Simulation summary

At the RPBE level, CsCl-type LuPd shows a formation enthalpy of -0.90 eV per atom.